Crystal, Space group, Case, Theory, Result
Al5N2Sb3, Imm2, -, PET-OMat-S (machine-learned potential), frequency of the lowest Γ-point optical mode (negative values denote imaginary frequencies) 61.53 cm-1
AlGa2BN4, R3m, -, PBEsol, frequency of the lowest Γ-point optical mode (negative values denote imaginary frequencies) 102.7 cm-1; mean high-frequency relative permittivity 5.380; directionally averaged long-wavelength refractive index 2.320; birefringence (ne − no) -0.011
Au2MgF8, C2/m, "-4.5% biaxial strain parallel to (001), zero out-of-plane strain", rVV10, frequency of the lowest Γ-point optical mode (negative values denote imaginary frequencies) -47.74 cm-1
LuBa2PO6, Fm-3m, -, r2SCAN, frequency of the lowest Γ-point optical mode (negative values denote imaginary frequencies) 140.3 cm-1
TiMgN2, Pmmn, -, PET-OMAD-S (machine-learned potential), frequency of the lowest Γ-point optical mode (negative values denote imaginary frequencies) -151.0 cm-1
anti-ThCr2Si2-type BiLa2O2, -, +0.8% (001) biaxial strain, PBEsol, frequency of the lowest Γ-point optical mode (negative values denote imaginary frequencies) 60.08 cm-1
CdB2PbO6, R-3, -1.2% (10-10) biaxial strain, r2SCAN, frequency of the lowest Γ-point optical mode (negative values denote imaginary frequencies) 115.6 cm-1; mean high-frequency relative permittivity 4.068; directionally averaged long-wavelength refractive index 2.017
2H-WSe2, -, "+2.25% biaxial strain parallel to (0001), zero out-of-plane strain", PET-OMat-S+D3(BJ) (machine-learned potential), frequency of the lowest Γ-point optical mode (negative values denote imaginary frequencies) 19.41 cm-1